We ran HSE12+SOC on the tetragonal CN$_2$NbTi$_2$ (110) surface (space group I4mm) (4.3 Å slab) (remark: doubtful: it includes the strain energy of another functional's geometry) and found that its specific surface energy is 1.58 J/m2. We ran LDA on the (001) surface of BeTlBr3 (space group C2/m) (5.4 Å film) (remark: doubtful: it includes the strain energy of another functional's geometry) and found that its specific surface energy is 0.09 J/m2. We ran r2SCAN on the trigonal Ag$_3$Mg$_4$Rh$_2$ (0001) surface (space group P-3m1) (8.4 Å slab) and found that its specific surface energy is 1.17 J/m2. When the monoclinic NNbTa (010) surface (space group P2$_1$/m) (6.2 Å slab) is calculated with r2SCAN, the specific surface energy is 2.82 J/m2. We ran HSE06 on the tetragonal Ni$_2$RhRu (100) surface (space group I-4m2) (3.6 Å slab) (remark: doubtful: it includes the strain energy of another functional's geometry) and found that its specific surface energy is 2.61 J/m2. We ran PET-OMAD-S (machine-learned potential) on the orthorhombic Ir$_5$Ti (100) surface (space group Cmmm) (7.6 Å slab) and found that its specific surface energy is 3.06 J/m2. When the tetragonal SbScSr (100) surface (space group P4/nmm) (11.3 Å slab) is calculated with HSE06 (remark: doubtful: it includes the strain energy of another functional's geometry), the specific surface energy is 0.77 J/m2. We ran PET-OMAD-S (machine-learned potential) on the (11-20) surface of GaSiO3 (space group P-31m) (4.7 Å film) (remark: doubtful: the cells may differ in a second way, such as a distortion that only some of them made, so their differences needn't come from the stated change) and found that its specific surface energy is 1.02 J/m2.